DFT results

* monoclinic HfO₂ in P2₁/c, Ir substitutional on Hf, overall spin moment 0 μB when the defect charge is -5, 1 μB when it is -6, metastable arrangement when it is -5: DD-r2SCAN (remark: the same atoms are lower as another defect; an unsure charge correction; such values missed their lab check) vertical photoionization energy for electron emission from charge state -6 2.01 eV
* diamond cubic Si in Fd-3m, F–vacancy complex (Fᵢ–V_Si), total magnetization (μB): 1 for q = 0, 2 for q = -1: HISS (remark: the spin is unsure; such values missed their lab check) vertical photoionization energy for electron emission from charge state -1 0.34 eV, vertical emission energy for radiative capture of a hole by the defect in charge state -1 1.09 eV, optical ionization energy (vertical) for hole detrapping from charge 0 1.38 eV